First-principles data

At the DFT-PBEsol level, polar orthorhombic ZrO2 whose cation sites are 3.12% Y and 3.12% Ga, with 1.56% of the O sites vacant to compensate (stress-free, Zr30YGaO63 SQS supercell, one configuration) (remark: not checked against measurements) shows a direction-averaged optical permittivity of 5.43.
According to hybrid DFT (HSE06), polar orthorhombic (Pca21) ZrO2 with Lu on 12.5% of the cation sites and Ta on 12.5% of the cation sites (stress-free, one quasi-random Zr24Lu4Ta4O64 cell) (remark: not checked against measurements) has a direction-averaged optical permittivity of 4.66.
At the DFT (r2SCAN) level, P42/nmc tetragonal Hf0.5Zr0.5O2:(Ga,F), Ga on 6.25% of cation sites, F on 3.12% of anion sites (stress-free, Hf15Zr15Ga2O62F2 SQS supercell, one configuration) (remark: not checked against measurements; the tetragonal cell is distorted, and is tetragonal only on average; the cell is held, and may deform if free) shows a direction-averaged optical permittivity of 4.76.
According to r2SCAN+rVV10, tetragonal (P42/nmc) ZrO2 with Sb on 12.5% of the cation sites and compensating vacancies on 3.12% of the O sites (stress-free, one quasi-random Zr28Sb4O62 cell) (remark: not checked against measurements; the tetragonal cell is distorted, and is tetragonal only on average) has a direction-averaged optical permittivity of 5.27.
At the DFT (LDA) level, 6.25 cat.% Al-doped tetragonal Hf0.5Zr0.5O2 (P42/nmc) with 1.56% compensating plus 3.12% uncompensated vacancies on the O sites (stress-free, Hf15Zr15Al2O61 SQS supercell, one configuration) (remark: not checked against measurements; the cell is held, and may deform if free) shows a direction-averaged optical permittivity of 5.79.
According to hybrid DFT (HSE06), monoclinic (P21/c) ZrO2 with Al on 12.5% of the cation sites and Nb on 12.5% of the cation sites (stress-free, one quasi-random Zr24Al4Nb4O64 cell) (remark: not checked against measurements) has a direction-averaged optical permittivity of 4.53.
According to r2SCAN+rVV10, P42/nmc tetragonal ZrO2, In on 6.25% of cation sites, compensating O vacancies on 1.56% of O sites (epitaxially strained to the (001) plane of the polar phase at -2% biaxial strain, in its own lowest-energy orientation, single Zr30In2O63 SQS) (remark: not checked against measurements) has a direction-averaged optical permittivity of 5.07.
At the r2SCAN+rVV10 level, P42/nmc tetragonal HfO2, Sc on 12.5% of cation sites, compensating O vacancies on 3.12% of O sites (epitaxially strained to the (111) plane of the polar phase at 0% biaxial strain, in its own lowest-energy orientation, single Hf28Sc4O62 SQS) (remark: not checked against measurements; the tetragonal cell is distorted, and is tetragonal only on average) shows a direction-averaged optical permittivity of 4.68.
At the hybrid DFT (HSE06) level, polar orthorhombic (Pca21) HfO2 with Te on 12.5% of the cation sites (stress-free, Hf28Te4O64 SQS supercell, one configuration) (remark: not checked against measurements) shows a direction-averaged optical permittivity of 4.65.
According to hybrid DFT (HSE06), 6.25 cat.% La-doped tetragonal Hf0.5Zr0.5O2 (P42/nmc) with 1.56% compensating plus 1.56% uncompensated vacancies on the O sites (stress-free, Hf15Zr15La2O62 SQS supercell, one configuration) (remark: not checked against measurements; the tetragonal cell is distorted, and is tetragonal only on average; the cell is held, and may deform if free) has a direction-averaged optical permittivity of 4.69.
At the DFT (r2SCAN) level, Zr-doped o-HfO2 (Pca2₁) at 50% of the cation sites, with the dopants layered in successive adjacent cation planes perpendicular to b (unstrained Hf16Zr16O64 supercell) (remark: not checked against measurements) shows a direction-averaged optical permittivity of 4.88.
At the hybrid DFT (HSE06) level, monoclinic (P21/c) Hf0.5Zr0.5O2 with Gd on 6.25% of the cation sites, Ga on 6.25% of the cation sites and compensating vacancies on 3.12% of the O sites (stress-free, one quasi-random Hf14Zr14Gd2Ga2O62 cell) (remark: not checked against measurements) shows a direction-averaged optical permittivity of 4.28.
According to DFT-PBEsol, the polar Pca2₁ phase of Hf0.25Zr0.75O2 with 12.5 cat.% Y and compensating vacancies on 3.12% of O sites (stress-free, Zr21Hf7Y4O62 SQS supercell, one configuration) (remark: not checked against measurements; a more distorted form of the stress-free polar phase is lower) has a direction-averaged optical permittivity of 5.23.
At the DFT-PBEsol level, Hf0.5Zr0.5O2 doped with 12.5% W (cation-site basis) in the polar orthorhombic Pca2_1 phase, with 6.25% cation vacancies (cation-site basis) as charge compensation (stress-free, Zr14Hf12W4O64 SQS supercell, one configuration) (remark: not checked against measurements; the polar phase is strongly distorted) shows a direction-averaged optical permittivity of 5.36.
At the hybrid DFT (HSE06) level, zirconium-substituted P21/c HfO2 (75% of cation sites) with the dopants filling adjacent cation planes in turn, the planes stacked along the polar phase's b axis (unstrained Zr24Hf8O64 supercell) (remark: not checked against measurements) shows a direction-averaged optical permittivity of 4.45.
According to hybrid DFT (HSE06), ZrO2:(In,Ta) in the polar Pca2₁ phase, on 12.5% and 12.5% of cation sites respectively (stress-free, Zr24In4Ta4O64 SQS supercell, one configuration) (remark: not checked against measurements) has a direction-averaged optical permittivity of 4.69.
At the r2SCAN+rVV10 level, P42/nmc tetragonal ZrO2, Y on 6.25% of cation sites, compensating O vacancies on 1.56% of O sites (stress-free, Zr30Y2O63 SQS supercell, one configuration) shows a direction-averaged optical permittivity of 5.04.
According to hybrid DFT (HSE06), ZrO2 (polar orthorhombic, No. 29) doped with La on 3.12% of cation sites and F on 1.56% of anion sites (stress-free, Zr31LaO63F SQS supercell, one configuration) (remark: not checked against measurements) has a direction-averaged optical permittivity of 4.64.
At the DFT (LDA) level, P42/nmc tetragonal ZrO2, Sm on 12.5% of cation sites, compensating O vacancies on 3.12% of O sites (stress-free, Zr28Sm4O62 SQS supercell, one configuration) (remark: not checked against measurements; the cell is held, and may deform if free) shows a direction-averaged optical permittivity of 5.43.
At the DFT (r2SCAN) level, monoclinic (P21/c) Hf0.5Zr0.5O2 with Al on 12.5% of the cation sites, Si on 6.25% of the cation sites and compensating vacancies on 3.12% of the O sites (stress-free, one quasi-random Hf13Zr13Al4Si2O62 cell) (remark: not checked against measurements) shows a direction-averaged optical permittivity of 4.34.
At the DFT (r2SCAN) level, Te-doped monoclinic ZrO2 (P21/c) with 12.5% of cation sites substituted (stress-free, Zr28Te4O64 SQS supercell, one configuration) (remark: not checked against measurements) shows a direction-averaged optical permittivity of 5.08.
According to r2SCAN+rVV10, monoclinic (P21/c) ZrO2 with In on 6.25% of the cation sites and compensating vacancies on 1.56% of the O sites (stress-free, one quasi-random Zr30In2O63 cell) (remark: not checked against measurements) has a direction-averaged optical permittivity of 4.83.
At the hybrid DFT (HSE06) level, monoclinic (P21/c) HfO2 with Fe on 12.5% of the cation sites and compensating vacancies on 3.12% of the O sites (stress-free, one quasi-random Hf28Fe4O62 cell) (remark: not checked against measurements) shows a direction-averaged optical permittivity of 4.32.
According to DFT (LDA), HfO2 in the tetragonal P42/nmc phase with 6.25% cerium substitution on the cation sublattice (epitaxially strained to the (111) plane of the polar phase at -3% biaxial strain, in its own lowest-energy orientation, single Hf30Ce2O64 SQS) (remark: not checked against measurements; the tetragonal cell is distorted, and is tetragonal only on average) has a direction-averaged optical permittivity of 5.18.
At the DFT (LDA) level, the polar Pca2₁ phase of ZrO2 with 6.25 cat.% Er and compensating vacancies on 1.56% of O sites (stress-free, Zr30Er2O63 SQS supercell, one configuration) (remark: not checked against measurements) shows a direction-averaged optical permittivity of 5.41.
At the r2SCAN+rVV10 level, V,N-codoped monoclinic HfO2 (P21/c) with V on 3.12% of cation sites and N on 1.56% of anion sites (stress-free, Hf31VO63N SQS supercell, one configuration) (remark: not checked against measurements) shows a direction-averaged optical permittivity of 4.69.
According to r2SCAN+rVV10, polar o-HfO2 (Pca21) with 12.5% Y on the cation sublattice in adjacent-site clusters and 3.12% compensating vacancies on the O sublattice (unstrained Hf28Y4O62 supercell) (remark: not checked against measurements) has a direction-averaged optical permittivity of 4.59.
At the DFT (LDA) level, P42/nmc tetragonal HfO2:(La,F), La on 6.25% of cation sites, F on 3.12% of anion sites (stress-free, Hf30La2O62F2 SQS supercell, one configuration) (remark: not checked against measurements) shows a direction-averaged optical permittivity of 5.12.
At the DFT-PBEsol level, P42/nmc tetragonal ZrO2, Gd on 6.25% of cation sites, compensating O vacancies on 1.56% of O sites (epitaxially strained to the (001) plane of the polar phase at -1% biaxial strain, in its own lowest-energy orientation, single Zr30Gd2O63 SQS) (remark: not checked against measurements) shows a direction-averaged optical permittivity of 5.50.
According to r2SCAN+rVV10, Si-substituted tetragonal ZrO2 (P42/nmc) with a dopant cation fraction of 12.5% and dopant clustering on neighboring sites (unstrained Zr28Si4O64 supercell) (remark: not checked against measurements; the tetragonal cell is distorted, and is tetragonal only on average) has a direction-averaged optical permittivity of 4.89.
At the DFT-PBEsol level, aluminum–silicon co-doped tetragonal ZrO2 (P42/nmc), on 6.25% and 3.12% of cation sites respectively, with 1.56% of O sites vacant as compensation (stress-free, Zr29Al2SiO63 SQS supercell, one configuration) (remark: not checked against measurements; the cell is held, and may deform if free) shows a direction-averaged optical permittivity of 5.35.
According to DFT (r2SCAN), polar orthorhombic (Pca21) ZrO2 with Sn on 12.5% of the cation sites (stress-free, Zr28Sn4O64 SQS supercell, one configuration) (remark: not checked against measurements) has a direction-averaged optical permittivity of 4.95.